Calculations on the reaction O-H* + Hf(MeCp)2Me(OMe) → O-Hf(MeCp)2(OMe)* + CH4 (Hf(MeCp)2Me(OMe) = methoxo(methyl)bis(methylcyclopentadienyl)hafnium) on amorphous SiO2 with 4.1 OH per nm² (1.45 nm² cell) with r²SCAN+rVV10 (remark: not checked against measurements; one patch of a glass that a learned potential made; the gaseous product is hardly bound there; the reference surface relaxed to a lower form; the slab has a lower form) yield a ΔE_rxn (separated reactants → adsorbed products) of -2.75 eV.
With r²SCAN+rVV10, we obtain for the reaction APTES → C9H22NO3Si* + H* (by N-H scission, with the H going to the surface's N; APTES = (3-aminopropyl)triethoxysilane) on TiN (100), bare (1.16 nm² cell) (remark: not checked against measurements; the product is barely a minimum) a ΔE_rxn (separated reactants → adsorbed products) of -1.52 eV.
Calculations on the step from cyclo[C(C(CH)(CH2))CCHC(CH3)CHCH]* and O* (initial state) to cyclo[C(C(CH)(CH2))CCHC(CH2)CHCH]* and OH* (final state) on the Ru(10-15) facet with optB88-vdW//rev-vdW-DF2 (remark: not checked against measurements) yield a reaction energy at infinite separation of the adsorbed species of 0.03 eV.
Calculations on the reaction MoCl5 → MoCl4* + Cl* at a full inhibitor layer of (dimethylamino)trimethylsilane (bound by SiMe3(NMe2) → SiC5H14N* + ½ H2; 2.0 per nm²) on clean Mo(110) (1.54 nm² cell) with optB88-vdW//r²SCAN+rVV10 (remark: not checked against measurements; the inhibitors move aside, over an unknown barrier) yield a ΔE_rxn (separated reactants → adsorbed products) of -6.01 eV.
With r²SCAN+rVV10, we obtain for the etch step Cl(g) → Cl (on the site's own Si), with the surface's Ge-Si (the named bond) parted (the first reaction of Cl• near the Si-Ge back bond of (*Ge)(*Si)SiCl2; once the site has reacted with 1 Cl2; Ge in place of one of the site's Si neighbours) on silicon (100)-(2×1) with a single chlorine on each dimer atom (1.18 nm² cell) (remark: not checked against measurements; includes the strain of a crowded layer; the path was followed in a higher electronic state; without the halogen atom's spin-orbit coupling) an energy of the product relative to the separated reactants of -2.66 eV.
Calculations on the reaction CH2CHCHC* → CHCHCHC* + H* on Rh(211) with rev-vdW-DF2 (remark: not checked against measurements) yield a reaction energy at infinite separation of the adsorbed species of -0.03 eV.
Calculations on the dissociation of adsorbed CH2CHCCH2 into adsorbed CH2CCHCH and H on Ir(111) with rev-vdW-DF2 (remark: not checked against measurements) yield a reaction energy at infinite separation of the adsorbed species of 0.05 eV.
Calculations on the reaction MoOF4 → MoOF3* + F* at a full inhibitor layer of (dimethylamino)trimethylsilane (bound by SiMe3(NMe2) + H* → SiC3H9* + C2H7N; 2.7 per nm²), less one molecule per cell, on amorphous Al2O3 surface with an OH density of 7.2 nm⁻² (1.11 nm² cell) with rev-vdW-DF2//r²SCAN+rVV10 (remark: not checked against measurements; one patch of a glass that a learned potential made; the slab has a lower form) yield a ΔE_rxn (separated reactants → adsorbed products) of -0.73 eV.
Calculations on the reaction CH3CCH* → CH3CC* + H* on Al-terminated Al3Ti(110) with r²SCAN+rVV10//rev-vdW-DF2 (remark: not checked against measurements) yield a reaction energy at infinite separation of the adsorbed species of 0.60 eV.
With rev-vdW-DF2//r²SCAN+rVV10, we obtain for the reaction [C4H11O3P]* + Ru(tmm)(CO)3 → [C4H11O3P]Ru(tmm)(CO)2* + CO (Ru(tmm)(CO)3 = tricarbonyl(trimethylenemethane)ruthenium) at a full inhibitor layer of butylphosphonic acid (bound by BuPO3H2 + OH* → PC4H10O3* + H2O; 4.5 per nm²) on hydroxylated monoclinic ZrO2(-111), with 4.5 bridging OH per nm² (1.33 nm² cell) (remark: not checked against measurements; the reference layer relaxed to a lower form) a ΔE_rxn (separated reactants → adsorbed products) of 1.68 eV.
Calculations on the reaction CCCH2CHO* → CH2CHO* + C2* on W(110) with RPBE//rev-vdW-DF2 (remark: not checked against measurements) yield a reaction energy at infinite separation of the adsorbed species of -0.41 eV.
Calculations on the reaction N-H* + Ti(NMe2)4 → N-Ti(NMe2)3* + HNMe2 (Ti(NMe2)4 = tetrakis(dimethylamido)titanium) at a full inhibitor layer of acetylacetone (enol) (bound by Hacac + NH2* → C5H7O2* + NH3; 3.4 per nm²), less one molecule per cell, on amorphous Si3N4 with 4.3 NH2 and 4.3 NH per 100 Å² of surface (1.16 nm² cell) with HSE06-D3(BJ)//r²SCAN+rVV10 (remark: not checked against measurements; its edge-sharing tetrahedra may be unusually reactive; one patch of a glass that a learned potential made; the slab has a lower form) yield a ΔE_rxn (separated reactants → adsorbed products) of 1.79 eV and a reaction energy from the separated reactants to the separated products of 0.61 eV.